Task: estimate the r2SCAN result for Ni14GaSb (P4/mmm).
Answer: saturation magnetic polarisation Js 0.51 T and spin polarization P at the Fermi energy -76 %

Q: What does r2SCAN give for Rb2EuF6 (P-3m1)?
A: The saturation magnetic polarisation Js is 0.36 T.

Q: What does r²SCAN+rVV10 give for Sr8As2N3 (C2/m)?
A: The saturation magnetic polarisation Js is 0.027 T and the spin polarization P at the Fermi energy is 57 %.

Task: estimate the r2SCAN result for CoNi2Zn (Cmmm).
Answer: saturation magnetic polarisation Js 0.73 T and spin polarization P at the Fermi energy -58 %

Q: What does r2SCAN give for Sr16Ru15O48 (P-1)?
A: The saturation magnetic polarisation Js is 0.36 T and the spin polarization P at the Fermi energy is -100 %.

Task: estimate the r²SCAN+rVV10 result for K2CaUSe4 (P2/m).
Answer: saturation magnetic polarisation Js 0.099 T

Q: What does r2SCAN give for LiSr2CoN2 (P42/mnm)?
A: The saturation magnetic polarisation Js is 0.22 T.

Q: What does r²SCAN+U give for Mn3SnO8 (P63mc)?
A: The saturation magnetic polarisation Js is 0.80 T.

Q: What does r2SCAN give for RhPt3 (Pmmm)?
A: The saturation magnetic polarisation Js is 0.41 T and the spin polarization P at the Fermi energy is 9 %.

Q: What does r2SCAN give for TaFeNiRu (Pmmm)?
A: The saturation magnetic polarisation Js is 0.58 T and the spin polarization P at the Fermi energy is -54 %.

Q: What does r²SCAN+U give for NaCd2MoF8 (Cmmm)?
A: The saturation magnetic polarisation Js is 0.20 T.

Task: estimate the r²SCAN+rVV10 result for Sr2AgSi (R3m).
Answer: saturation magnetic polarisation Js 0.060 T and spin polarization P at the Fermi energy -15 %

Q: What does r2SCAN give for K4EuSi3O9 (Ama2)?
A: The saturation magnetic polarisation Js is 0.31 T.

Task: estimate the r²SCAN+rVV10 result for CsInNbCl6 (C2/c).
Answer: saturation magnetic polarisation Js 0.041 T

Q: What does r2SCAN give for Mg6Ni5Cu (Cmmm)?
A: The saturation magnetic polarisation Js is 0.084 T and the spin polarization P at the Fermi energy is -2 %.

Q: What does r2SCAN give for CeIrH3 (Cmcm)?
A: The saturation magnetic polarisation Js is 0.20 T and the spin polarization P at the Fermi energy is 60 %.

Q: What does r2SCAN give for Sc5CoPd4 (P4/mmm)?
A: The saturation magnetic polarisation Js is 0.035 T and the spin polarization P at the Fermi energy is 4 %.

Task: estimate the r2SCAN result for CeEuCo4Si4 (P4/mmm).
Answer: saturation magnetic polarisation Js 0.43 T and spin polarization P at the Fermi energy -50 %

Q: What does r2SCAN give for Ta4Ru5Zn (P4/mmm)?
A: The saturation magnetic polarisation Js is 0.083 T and the spin polarization P at the Fermi energy is 52 %.

Task: estimate the r2SCAN result for YMn3B2 (P6/mmm).
Answer: saturation magnetic polarisation Js 1.07 T and spin polarization P at the Fermi energy -53 %

Task: estimate the r²SCAN+U result for CoMnPtO6 (P-31c).
Answer: saturation magnetic polarisation Js 0.27 T and spin polarization P at the Fermi energy 99 %

Q: What does r2SCAN give for CaZr2Ni9 (R-3m)?
A: The saturation magnetic polarisation Js is 0.11 T and the spin polarization P at the Fermi energy is -49 %.

Task: estimate the r²SCAN+U result for La2CuRhO6 (P21/m).
Answer: saturation magnetic polarisation Js 0.094 T and spin polarization P at the Fermi energy -100 %

Q: What does r2SCAN give for Y3Sc (Pmm2)?
A: The saturation magnetic polarisation Js is 0.25 T and the spin polarization P at the Fermi energy is -5 %.